Computed values

| Formula | Space group | System | Functional | Remark | Result |
|---|---|---|---|---|---|
| molybdenum | Im-3m, cubic | freestanding (110) thin film (t = 0.67 nm), 3 atomic layers, 300 K, current along [001] | RPBE on rescaled r2SCAN geometries | not checked against measurements | ballistic conductance per width 13.0 G₀/nm; ballistic conductance per cross-sectional area 1.50 ×10¹⁵ S/m²; ratio to the bulk's ballistic conductance per area 1.20; ratio to the bulk's conductivity (at the same constant relaxation time) 0.990 |
| ruthenium monoaluminide | Pm-3m, cubic | freestanding (100) thin film (t = 0.75 nm), 5 atomic layers, both faces Al-terminated, with 5.6 F atoms/nm² adsorbed in an ordered layer on the top face, 300 K, current along [010] | PBEsol on rescaled r2SCAN geometries | not checked against measurements | ballistic conductance per width 5.96 G₀/nm; ballistic conductance per cross-sectional area 0.621 ×10¹⁵ S/m²; ratio to the bulk's ballistic conductance per area 0.485; ratio to the bulk's conductivity (at the same constant relaxation time) 0.451; ratio to the clean film's ballistic conductance (along the same crystal direction) 1.21 |
| NiSi | Pnma | free-standing 0.56 nm thick (001) film, 8 atomic layers, both faces Si-terminated and cut 0.59 Å above the next Ni layer, 300 K, current along [100] | r2SCAN meta-GGA | not checked against measurements; a slightly lower magnetic state may exist | ballistic conductance per width (Fermi level shifted by -0.2 eV) 3.79 G₀/nm; ballistic conductance per width (Fermi level shifted by -0.1 eV) 4.42 G₀/nm; ballistic conductance per width (Fermi level shifted by +0.1 eV) 5.48 G₀/nm; ballistic conductance per width (Fermi level shifted by +0.2 eV) 5.90 G₀/nm |
| molybdenum monophosphide | P-6m2, hexagonal | freestanding (0001) thin film (t = 0.8 nm), 5 atomic layers, both faces Mo-terminated, with 5.5 F atoms/nm² adsorbed in an ordered layer on the top face, 300 K, current along [1-100] | RPBE on rescaled r2SCAN geometries | not checked against measurements | ballistic conductance per width (Fermi level shifted by -0.2 eV) 8.84 G₀/nm; ballistic conductance per width (Fermi level shifted by -0.1 eV) 7.52 G₀/nm; ballistic conductance per width (Fermi level shifted by +0.1 eV) 6.15 G₀/nm; ballistic conductance per width (Fermi level shifted by +0.2 eV) 5.81 G₀/nm |